First-principles data

## Cs2S3 [Cmc21]
r²SCAN results
harmonic mean of the directional hole effective masses: 3.676 m₀

## Cs2AgGaCl6 [P-3m1, trigonal], +0.8% axial strain in the [0001] direction
PBE+D3(BJ) results
remark: doubtful
harmonic mean of the directional hole effective masses: 4.277 m₀